isolated neutral Ti–Cs atom pair, lowest electronic state found, positive if the Cs end is positive by scalar-relativistic r2SCAN → dipole at 1.3 Å internuclear separation -0.22 D, dipole at 1.4 Å internuclear separation -0.38 D, dipole at 1.5 Å internuclear separation -0.18 D, dipole at 1.6 Å internuclear separation 0.39 D, dipole at 1.8 Å internuclear separation 1.41 D, dipole at 2 Å internuclear separation 3.05 D
gaseous Ru(cod)(CO)3, cod: 1,5-cyclooctadiene by PBE0-D3(BJ) → dipole moment μ 3.55 D, HOMO level -6.11 eV, calculated E_gap (HOMO-LUMO) 5.32 eV, vibrational zero-point energy 548.0 kJ/mol, absolute entropy at 298 K (standard state) 512 J/(mol K), harmonic frequency of the strongest IR band 2069 cm-1
gaseous tBuNHNH2, name: tert-butylhydrazine by ωB97M-V without VV10//ωB97X-D3(BJ) → molecular dipole moment 1.59 D, mean static electronic polarizability ⟨α⟩ 10.6 Å^3
an isolated pair of neutral Rb and W atoms, lowest electronic state found, positive if the W end is positive by scalar-relativistic r2SCAN → dipole at 2.4 Å internuclear separation -6.60 D, dipole at 2.6 Å internuclear separation -6.98 D, dipole at 2.8 Å internuclear separation -7.34 D
gaseous S2, name: disulfur by ωB97M-V without VV10//ωB97X-D3(BJ) → molecular dipole moment 0.00 D
isolated neutral In–Hf atom pair, lowest electronic state found, positive if the Hf end is positive by scalar-relativistic r2SCAN → dipole at 2.6 Å internuclear separation 0.92 D
gaseous AsMe2(SiH3) by PBE0-D3(BJ) → dipole moment μ 1.07 D, HOMO level -6.71 eV, calculated E_gap (HOMO-LUMO) 6.46 eV, vibrational zero-point energy 259.6 kJ/mol, absolute entropy at 298 K (standard state) 367 J/(mol K), harmonic frequency of the strongest IR band 855 cm-1
an isolated pair of neutral He and Br atoms, lowest electronic state found, positive if the Br end is positive by scalar-relativistic r2SCAN → dipole at 0.7 Å internuclear separation 3.03 D, dipole at 0.8 Å internuclear separation 2.50 D, dipole at 0.9 Å internuclear separation 1.05 D, dipole at 1 Å internuclear separation -2.35 D, dipole at 1.1 Å internuclear separation -2.76 D, dipole at 1.2 Å internuclear separation -2.17 D
gaseous SbH2F by PBE0-D3(BJ) → dipole moment μ 2.45 D, HOMO level -7.88 eV, calculated E_gap (HOMO-LUMO) 6.17 eV, vibrational zero-point energy 39.8 kJ/mol, absolute entropy at 298 K (standard state) 267 J/(mol K), harmonic frequency of the strongest IR band 1945 cm-1
gaseous GaI2, name: gallium diiodide by ωB97M-V without VV10//ωB97X-D3(BJ) → molecular dipole moment 1.25 D
gaseous InH2(OSiMe3) by PBE0-D3(BJ) → dipole moment μ 1.65 D, HOMO level -7.56 eV, calculated E_gap (HOMO-LUMO) 5.92 eV, vibrational zero-point energy 332.3 kJ/mol, absolute entropy at 298 K (standard state) 441 J/(mol K), harmonic frequency of the strongest IR band 975 cm-1
gaseous GaBr3(NMe3) by PBE0-D3(BJ) → dipole moment μ 6.44 D, HOMO level -7.84 eV, calculated E_gap (HOMO-LUMO) 6.81 eV, vibrational zero-point energy 333.3 kJ/mol, absolute entropy at 298 K (standard state) 467 J/(mol K), harmonic frequency of the strongest IR band 315 cm-1
gaseous C2H5Cl, name: chloroethane by ωB97M-V without VV10//ωB97X-D3(BJ) → molecular dipole moment 2.08 D, mean static electronic polarizability ⟨α⟩ 6.29 Å^3
gaseous Si(iPr)Cl3 by PBE0-D3(BJ) → dipole moment μ 2.24 D, HOMO level -8.67 eV, calculated E_gap (HOMO-LUMO) 8.32 eV, vibrational zero-point energy 261.9 kJ/mol, absolute entropy at 298 K (standard state) 410 J/(mol K), harmonic frequency of the strongest IR band 598 cm-1
gaseous MoO2Cl2(NH2Me) by PBE0-D3(BJ) → dipole moment μ 5.59 D, HOMO level -8.65 eV, calculated E_gap (HOMO-LUMO) 5.39 eV, vibrational zero-point energy 204.3 kJ/mol, absolute entropy at 298 K (standard state) 412 J/(mol K), harmonic frequency of the strongest IR band 1004 cm-1
gaseous AuMe(CNMe), CNMe: methyl isocyanide by PBE0-D3(BJ) → dipole moment μ 7.15 D, HOMO level -6.53 eV, calculated E_gap (HOMO-LUMO) 5.80 eV, vibrational zero-point energy 218.2 kJ/mol, absolute entropy at 298 K (standard state) 363 J/(mol K), harmonic frequency of the strongest IR band 2320 cm-1
gaseous Be(BH4)2, from the crystal with space group I41cd, 8 formula units per primitive cell by rev-vdW-DF2 → molecular dipole moment 0.00 D, lowest normal-mode frequency (harmonic) 67 cm-1
isolated neutral Fe–Sb atom pair, lowest electronic state found, positive if the Sb end is positive by scalar-relativistic r2SCAN → dipole at 0.3 Å internuclear separation 1.98 D, dipole at 0.35 Å internuclear separation 0.78 D, dipole at 0.4 Å internuclear separation 1.58 D, dipole at 0.45 Å internuclear separation 2.25 D, dipole at 0.5 Å internuclear separation -1.27 D, dipole at 0.6 Å internuclear separation -1.85 D
gaseous AlC8H20NO, the monomer of Al2(C6H14NO)2(Me)4 (C6H14NO has SMILES CNCC(C)(C)C[O-]), from the crystal with space group P21/c, 2 formula units per primitive cell by rev-vdW-DF2 → molecular dipole moment 5.05 D
gaseous IrF3 by PBE0-D3(BJ) → dipole moment μ 2.08 D, HOMO level -8.54 eV, calculated E_gap (HOMO-LUMO) 3.99 eV, vibrational zero-point energy 15.6 kJ/mol, absolute entropy at 298 K (standard state) 323 J/(mol K), harmonic frequency of the strongest IR band 711 cm-1
isolated neutral Rb–Sr atom pair, lowest electronic state found, positive if the Sr end is positive by scalar-relativistic r2SCAN → dipole at 0.3 Å internuclear separation -0.62 D, dipole at 0.35 Å internuclear separation 0.03 D, dipole at 0.4 Å internuclear separation 0.14 D, dipole at 0.45 Å internuclear separation 0.06 D, dipole at 0.5 Å internuclear separation -0.23 D, dipole at 0.6 Å internuclear separation -0.44 D
gaseous Zn(C5Me5)2 by PBE0-D3(BJ) → dipole moment μ 1.42 D, HOMO level -5.14 eV, calculated E_gap (HOMO-LUMO) 4.48 eV, vibrational zero-point energy 1161.2 kJ/mol, absolute entropy at 298 K (standard state) 737 J/(mol K), harmonic frequency of the strongest IR band 3034 cm-1
gaseous ZnMe(NiPr2), name: (diisopropylamido)(methyl)zinc by ωB97M-V without VV10//ωB97X-D3(BJ) → molecular dipole moment 0.32 D
gaseous WOF4(CO) by PBE0-D3(BJ) → dipole moment μ 2.17 D, HOMO level -11.29 eV, calculated E_gap (HOMO-LUMO) 7.67 eV, vibrational zero-point energy 52.2 kJ/mol, absolute entropy at 298 K (standard state) 403 J/(mol K), harmonic frequency of the strongest IR band 687 cm-1